DFT results

When IrRh6In (No. 123) (+3% uniaxial strain along [001], other dimensions held) is calculated with WC, the density of states within about 0.2 eV of the Fermi level is 0.965 states/eV per atom.
We ran LAK on β-WB (Cmcm) (+0.8% uniaxial strain along [010]) and found that its density of states within about 0.2 eV of the Fermi level is 0.365 states/eV per atom and its mean Fermi velocity is 7.035 10⁵ m/s.
We ran DFT-PBEsol on CeRu2Sb2 (No. 139) (remark: doubtful) and found that its density of states within about 0.2 eV of the Fermi level is 2.504 states/eV per atom.
We ran LDA (VWN) on Sc3InO (No. 221) (+1.5% uniaxial strain along [111]) and found that its density of states within about 0.2 eV of the Fermi level is 0.682 states/eV per atom.
When ZrNbGe (No. 139) is calculated with DFT-PBEsol, the density of states within about 0.2 eV of the Fermi level is 0.469 states/eV per atom.
Measurements on unstrained CoPd (phase not stated) find an ordered moment of 1.97 μB (for Co, neutron diffraction). We ran DFT-PBEsol on CoPd (Pm-3m) (on the lattice of CoNi) and found that its density of states within about 0.2 eV of the Fermi level is 1.609 states/eV per atom, its mean Fermi velocity is 2.768 10⁵ m/s, its spin polarisation near the Fermi level is -51.00 % and its largest spin moment on one atom is 1.563 μB.
We ran optB88-vdW on CuTa2Sb3 (No. 115) and found that its density of states within about 0.2 eV of the Fermi level is 0.539 states/eV per atom, its shear modulus (Hill average) is 70.69 GPa, its Young's modulus (Hill average) is 178.4 GPa, its elastic constant C11 is 184.5 GPa, its elastic constant C12 is 99.12 GPa and its elastic constant C13 is 81.59 GPa.
When Zr2AuAl (I4/mmm) is calculated with LAK, the density of states within about 0.2 eV of the Fermi level is 0.881 states/eV per atom and the mean Fermi velocity is 3.929 10⁵ m/s.
We ran DFT-PBEsol on LaAu2Li2 (No. 139) and found that its density of states within about 0.2 eV of the Fermi level is 0.478 states/eV per atom.
When rock-salt yttrium monoselenide (at 1.5 GPa) is calculated with DFT (LDA), the density of states within about 0.2 eV of the Fermi level is 0.507 states/eV per atom and the mean Fermi velocity is 8.286 10⁵ m/s.
We ran DFT-PBEsol on Ni3Pd3InSn (No. 6) (+1% biaxial strain in the (010) plane) and found that its density of states within about 0.2 eV of the Fermi level is 0.763 states/eV per atom, its energy relative to the unstrained cell is 2.320 meV/atom and its mean in-plane stress, positive in tension is 2.689 GPa.
We ran optB88-vdW on Mg4Sn3 (Immm) (at 1.5 GPa) and found that its density of states within about 0.2 eV of the Fermi level is 0.392 states/eV per atom.